Simulation summary

1. ReMo3S3Se2Te3 (space group Cm): r²SCAN+D3(BJ)-ATM (remark: doubtful: it includes the strain energy of another functional's geometry) enthalpy of mixing ΔH_mix from the Cm end members Mo4S3Se2Te3 and Re4S3Se2Te3 12.59 meV/atom